First-principles data

(101) surface of α-cristobalite SiO2 with 4.9 Q³ silanols/nm², band of the Si-O stretch of OH bonded to Si (mixed with the bend of CH bonded to two C and Hf; the lower in wavenumber of 2 such; 2 modes per cell) at the reacting site after the step O-H* + HfCp(NMe2)3 → O-Hf(C5H5)(NMe2)2* + HNMe2, 1.6 nm² cell by DFT-PBEsol (remark: not checked against measurements; the product may have lower forms) => infrared intensity (per cell, field normal to the surface) 87 km/mol